Computed values

1. Al₄W₉Ti₃ (space group C2), -0.8% equibiaxial strain in (001): EAM (force field) atomic volume 16.9 Å³ per atom